- Ge (germanium), C_Ge–N_Ge complex, at the measured lattice, charge -2, spin 1/2, about C1 symmetry: HSE06 hybrid DFT (remark: probably depends on the cell's size) net spin on all the C atoms 0.00 electrons, net spin on all the Ge atoms 1.00 electrons, net spin on all the N atoms 0.00 electrons
- Si3N4 (amorphous, surface NH2: 4.3 nm⁻², surface NH: 4.3 nm⁻²), etch step (*N)2(*NH)Si(NH2) + HCl(g) → (*N)2(*NH)SiCl + NH3(g) (HCl replacing NH2), at the Si that starts bonded to N at 1.71, N at 1.71, N at 1.81 and N at 1.85 Å, whose 1.71 Å bond breaks, 1.16 nm² cell: transition-state theory on rev-vdW-DF2//r2SCAN+rVV10 (remark: r2SCAN+rVV10 missed its lab check on barriers; a higher saddle may lie on the way; a proton is already shared or passed in the adsorbed state; its edge-sharing tetrahedra may be unusually reactive; one patch of a glass that a learned potential made; one site of one small amorphous model; the saddle covers only a later part of the step; the surface is metastable, as it has a lower form) log10 of the rate constant of crossing the barrier in s⁻¹ (from the adsorbed state, 25 °C) -13.4, log10 of the rate constant of crossing the barrier in s⁻¹ (from the adsorbed state, 250 °C) -2.2, log10 of the rate constant of crossing the barrier in s⁻¹ (from the adsorbed state, 600 °C) 3.8
- bixbyite-phase Y2O3(111) after hydroxylation, with 3.1 OH/nm² in bridging positions, C atom (in CH3O3S; bonded to 3 H and S) of the adsorbed product of the step OH* + MeSO3H → O3SMe* + H2O, coverage 0.52 per nm²: r2SCAN ΔSCF on r2SCAN+rVV10 geometries (remark: not checked against measurements; the product may have lower forms) core-level C 1s binding-energy shift (relative to C bonded to 3 H and S in gaseous MeSO3H) -1.34 eV, initial-state part of the C 1s shift (relative to C bonded to 3 H and S in gaseous MeSO3H) -0.42 eV, final-state (screening) part of the C 1s shift (relative to C bonded to 3 H and S in gaseous MeSO3H) -0.92 eV
- O vacancy in the vicinity of the a-InGaZnO4/a-SiO2 interface (model no. 2), 0.5 Å into the amorphous InGaZnO4 from interface 2, total charge 0, reaction: the O vacancy + H2 → 2 H on its cations: RPBE (remark: one path at one site in one model; not checked against measurements) energy of the initial state relative to the neutral site alone and H2 in the gas 0.71 eV, energy of the transition state relative to the neutral site alone and H2 in the gas 2.00 eV, energy of the final state relative to the neutral site alone and H2 in the gas -0.18 eV
- rutile stannic oxide (P42/mnm, tetragonal), point defect v_Sn, net spin 1 μB at charge -1 and 2 μB at charge -2, in a metastable form at charge -1: HSE06 hybrid DFT (remark: may be a broken-symmetry spin state; one charge is never the lowest (negative U); the carrier changes its orbital on the way; from an extrapolated curve; such barriers missed their lab check, and real ones can be far lower) classical capture barrier from the configuration-coordinate curves (hole capture at charge -2) 0.13 eV
- hydrolysis of the Ga–As bond in the GaAs cluster model Ga(OH)2(H2O)-AsH2 by H2O in aqueous solution, 4 further explicit waters, in pure water, hydrolysis: r2SCAN-D4/SMD//B3LYP-D4 (remark: this method missed its lab check; includes the metal's uptake of water; the metal may hold too few waters) Gibbs energy of the intermediate relative to the separated reactants (with the bond whole and no new group other than water on the metal, 25 °C) 7.2 kJ/mol
- ferroelectric Pca2_1 Hf0.5Zr0.5O2(001) film sandwiched between N-terminated TiN(111) electrodes under short-circuit conditions, 8 cation planes thick, ordered alloy, rock-salt TiN strained to fit the film, abrupt single-domain model, polarization counted from cubic fluorite, with 1/2 O added for each outermost cation at its top interface, polarized toward the top interface: RPBE on r2SCAN+rVV10 geometries (remark: not checked against measurements; an electrode reconstructed; an electrode reconstructed in the reference capacitor) shift of the top interface's electron barrier from the stoichiometric interface's -1.50 eV
- diamond (carbon), point defect Cd_C, charge 0, spin 1, about C3v symmetry, nucleus: C with 4 C at 1.52 to 1.55 Å, 2.29 Å from the atom with the most spin, mean of 6 alike: DD-PBE0 on HSE06 geometries isotropic ¹³C hyperfine coupling a 15.1 MHz, axial ¹³C hyperfine coupling b (A∥ = a + 2b) 2.34 MHz, net spin on the atom (in its Voronoi cell) 0.035 electrons
- acidic In–N hydrolysis (cluster: In(OH)F(H2O)-NHIn(OH)2(H2O), model for: InN, etchant: aq. H3O⁺), 3 further explicit waters, etchant at 1 mol/L, hydrolysis: PBE0-D3(BJ)/SMD//B3LYP-D4 (remark: this method missed its lab check; the metal has fewer neighbors than in many solids, so may react far more easily than its film; the metal may hold too few waters; ωB97M-V's barriers on metals are below measured ones; forms with a further bridge, which can be much lower, were left out) log10 of the Eyring rate per bond in s⁻¹ (25 °C, 1 mol/L of etchant) 0.2
- interstitial H in amorphous In-Sn-Zn oxide (In:Sn:Zn = 4:1:1), mean over O sites bonded to 1 In + 2 Sn: r2SCAN meta-GGA (remark: a learned potential made the glass; not checked against measurements) energy relative to the average O site (charge +1) 0.11 eV
- amorphous In-Ga-Zn oxide (In:Ga:Zn = 10:1:1), O atom (bonded to 3 In at 2.07 to 2.11 Å), defect-free, quenched sample 6: HSE06 on r2SCAN geometries (remark: such values missed their lab check; a learned potential made the glass) quadrupole coupling C_Q of ¹⁷O 3.41 MHz
- W (tungsten) (Im-3m, cubic), ordered Rh-for-W substitution (1 per 16 W sites), neutral W15Rh cell of symmetry Pm-3m, in tension along [100], other stresses relaxed: GGA-PBEsol true tensile stress (at 1% tensile strain) 3.58 GPa, true tensile stress (at 2.5% tensile strain) 8.45 GPa, true tensile stress (at 5% tensile strain) 15.2 GPa, true tensile stress (at 7.5% tensile strain) 20.2 GPa, true tensile stress (at 10% tensile strain) 22.9 GPa, true tensile stress (at 12.5% tensile strain) 23.3 GPa
- amorphous In-Ga-Zn oxide (In:Ga:Zn = 3:1:1), O atom (bonded to 2 In and 1 Ga; 2.94 Å from the defect) at an O vacancy holding one H (charge -1; as H on metal; the missing O was bonded to 3 In and 1 Ga; nearest metals Ga at 1.6 Å, In at 1.8 Å, In at 2.3 Å, In at 2.7 Å and In at 3.4 Å): r2SCAN meta-GGA (remark: not checked against measurements; a learned potential made the glass; metals trap two of the electrons, and in HSE06 such forms are almost never as stable as charge +1; without the cell's charged background, about 0.2 eV higher per unit of positive charge; with the core hole its sign may differ) initial-state O 1s binding-energy shift (relative to its element's mean in the defect-free film) -0.20 eV, initial-state O 1s binding-energy shift (relative to the same atom without the defect) -0.11 eV
- reaction Ti(CH2)(CH3)Cp2* → Ti(CH3)Cp2* + CH2* on N/Ti-terminated TiN(100): rev-vdW-DF2 (remark: this method puts whole depositions too far uphill) reaction energy (each species adsorbed separately) 0.12 eV
- hexagonal Hf (hafnium) (P63/mmc, hexagonal), chlorine interstitial migration, at the highest saddle for diffusion in three dimensions, Cl next to 6 Hf: r2SCAN meta-GGA vibrational energy ħω of Cl in the fixed host (lower of two modes across the path) 29 meV, vibrational energy ħω of Cl in the fixed host (higher of two modes across the path) 57 meV
- hexagonal TaSi2 (tantalum disilicide) (P6222, hexagonal), point defect La_Si: r2SCAN meta-GGA Bader charge of La 0.72 e, magnetic moment of La 0 μB, relaxation volume 20.4 Å³, shortest La-Ta distance 2.77 Å, shortest La-Si distance 2.82 Å
- ordered Hf0.5Zr0.5O2 (Pc, monoclinic), Al_Zr–F_O complex, polar orthorhombic phase, Hf and Zr in alternate (001) planes, charge +1, spin 1/2, on the O site with 2 Hf and 1 Zr at a mean 2.11 Å, about C1 symmetry, nucleus: Hf with 7 O at 2.02 to 2.30 Å, 2.3 Å from the atom with the most spin: DD-PBE0 on HSE06 geometries (remark: a lower, rearranged state exists; the isotropic part lacks core polarization) isotropic ¹⁷⁷Hf hyperfine coupling a -8.74 MHz, axial ¹⁷⁷Hf hyperfine coupling b (A∥ = a + 2b) -0.21 MHz
- amorphous In-Ga-Zn oxide (In:Ga:Zn = 1:3:2), O atom (of a hydroxyl; neighbours Ga at 1.92 Å (which has 5 O), In at 2.18 Å (5 O); H at 0.980 Å; 0.98 Å from the defect) at interstitial H (charge +1; as a hydroxyl; nearest metals Ga at 2.5 Å, In at 2.6 Å, Zn at 2.7 Å, Ga at 2.9 Å and Ga at 3.3 Å), 1 eV broadening, energy scale calibrated to ZnO's measured peak: r2SCAN with a full core hole (remark: not checked against measurements; a learned potential made the glass) peak cross-section of the O K-edge absorption (1st of 3 peaks) 1.28 Mb, peak cross-section of the O K-edge absorption (2nd of 3 peaks) 0.92 Mb, peak cross-section of the O K-edge absorption (3rd of 3 peaks) 0.49 Mb
- hydroxylated (0001) slab of hexagonal La2O3 (OH coverage: 10.0 nm⁻²), surface O atom (bonded to 3 La, and to Si of the adsorbate; 0.2 Å below the adsorbate-free surface's top heavy atom) beside the adsorbed product of the step O-H* + Si2Cl6 → O-Si(SiCl3)Cl2* + HCl (SiCl3 = trichlorosilyl), coverage 0.83 per nm²: r2SCAN ΔSCF on r2SCAN+rVV10 geometries (remark: its lab check passed, but had no case like this; one of several forms of this termination; the surface is metastable, as it has a lower form; the substrate's O line converged slowly; the product may have lower forms; a little less sure, as it converged slowly) core-level O 1s binding-energy shift (relative to the substrate's own line) 1.89 eV, final-state (screening) part of the O 1s shift (relative to the substrate's own line) 0.84 eV
- the gas-phase protolysis MoH2(EtCp)2 + HI → MoH(EtCp)2I + H2: PBE0-D3(BJ)//ωB97X-D3(BJ) (remark: the same calculation in ωB97M-V missed its lab check on transition metals' reaction enthalpies) reaction enthalpy at 298 K -83.6 kJ/mol
- Ru(0001), with a quarter layer of O in hcp hollows (2×2), O atom (bonded to W, and to Ru of the surface) of intact adsorbed WOCl4, coverage 0.99 per nm²: r2SCAN ΔSCF on r2SCAN+rVV10 geometries (remark: not checked against measurements; at best metastable, as a reacted form is lower) core-level O 1s binding-energy shift (relative to O bonded to W in gaseous WOCl4, after adding the adsorbate-free surface's work function) -3.18 eV, initial-state part of the O 1s shift (relative to O bonded to W in gaseous WOCl4, after adding the adsorbate-free surface's work function) -0.59 eV, final-state (screening) part of the O 1s shift (relative to O bonded to W in gaseous WOCl4, after adding the adsorbate-free surface's work function) -2.59 eV
- regular O atom near the interface of SiO2 on 4H-SiC(1-100), 1.2 Å into the amorphous SiO2 from interface 2, total charge +1, reaction: H in a bond of the channel → H on the interface's O: HSE06 + transition-state theory with a kT/h prefactor (remark: one path at one site in one model; not checked against measurements) log10 of the zero-point-corrected forward rate per second (at 125 °C) -3.6, log10 of the zero-point-corrected forward rate per second (at 400 °C) 3.4, log10 of the zero-point-corrected reverse rate per second (at 125 °C) -13.3, log10 of the zero-point-corrected reverse rate per second (at 400 °C) -2.4
- interstitial Cl in amorphous In-Ga-Zn oxide (In:Ga:Zn = 5:1:6): HSE06 hybrid DFT (remark: a learned potential made the glass; not checked against measurements; a lower hop is often missed; one hop doesn't show how mobile it is) standard deviation over sites of the lowest single-hop barrier (charge -1, Cl moves to another place) 0.52 eV
- cubic NbC (niobium(IV) carbide) (Fm-3m, cubic), vacancy-mediated palladium diffusion, on Nb's site, paired with a vacancy of Nb: RPBE on r2SCAN geometries (remark: not checked against measurements; the ideal crystal is unstable in this method; activation energies built on it missed their lab check) migration barrier (in all three dimensions) 3.69 eV, top of the highest hop in which the guest moves (above the lowest guest-vacancy pair) 3.69 eV
- VCl4 + SiH3N(CH3)2 → V(N(CH3)2)Cl3 + SiH3Cl (ligand exchange, gas phase): ωB97X-D3(BJ) reaction entropy at 298 K and 1 bar 5.1 J/(mol K), zero-point contribution to the reaction enthalpy -0.6 kJ/mol
- vacuum-separated ZrO2 (001) slab containing 6 cation planes and constructed from the antipolar orthorhombic structure (space group Pbca), indexed on a 10.1 × 5.3 × 5.1 Å cell, at +1.5% biaxial strain, bare: r2SCAN+rVV10 (remark: not checked against measurements; it may have no barrier to the lower form; only metastable) surface energy (mean of both faces, relative to the equally strained crystal) 1.97 J/m², energy relative to the bulk monoclinic (P21/c) phase without strain 601.5 meV per cation, energy above the lowest structure found for this film 66 meV per cation, magnitude of the difference between its faces' vacuum levels 0.00 eV
- atomic H adsorbed on Al/Rh-terminated RhAl(110) precovered with 7.9 H per nm², 1.01 nm² cell: optB88-vdW//rev-vdW-DF2 (remark: the same calculation in rev-vdW-DF2 missed its lab check on clean surfaces) formation energy (against H2(g)) -0.01 eV, change in adsorption energy from the clean surface (positive if weaker) 0.42 eV
- reaction Si2Cl6* → 2 SiCl3* on Si-terminated CoSi2(111) precovered with 3.4 acac per nm², 1.49 nm² cell, acac: acetylacetonate: rev-vdW-DF2 (remark: this method missed its lab check on clean surfaces' barriers; the layer has a lower arrangement that the search missed; counts from the reactant's rearranged layer; the top may be too high, as its layer is in a higher form than the reactant's; the barrier may be too low, as DFT didn't follow the whole path) energy of the transition state relative to the gas-phase reactant 1.04 eV
- amorphous HfO2 with 6.7 F per nm², C atom (bonded to 3 H and Si; one of 3 alike) of intact adsorbed SiHMe3, coverage 0.84 per nm²: HSE06 ΔSCF on r2SCAN+rVV10 geometries (remark: not checked against measurements; one small patch, and a learned potential made the glass; the surface is metastable, as it has a lower form) core-level C 1s binding-energy shift (relative to C bonded to 3 H and Si in gaseous SiHMe3) -0.01 eV
- perovskite CaTiO3 with 4 Nd for Ca and 4 Al for Ti in 8 formula units, one quasi-random cell, stress-free, space group P1: GGA-PBEsol (remark: not checked against measurements) lowest zone-center optical phonon (40-atom cell, no LO-TO splitting) 81 cm-1, highest zone-center optical phonon (40-atom cell, no LO-TO splitting) 793 cm-1
- a single Au adatom on Ta(110) under 3% of biaxial tension: r2SCAN+rVV10 (remark: the program warned about an electronic state) distance to the nearest Ta atom (at the easiest hop's saddle) 2.63 Å, height above the clean surface's outermost atom (at the easiest hop's saddle) 2.08 Å, Bader charge (at the easiest hop's saddle) -0.74 e, magnitude of its Hirshfeld spin moment (at the easiest hop's saddle) 0.00 μB
- Pca21 ZrO2 with S replacing 1.56% of the anions, stress-free, Zr32O63S cell: r2SCAN+rVV10 mean Born effective charge of Zr 5.38 e, mean Born effective charge of O -2.70 e, mean Born effective charge of S -1.95 e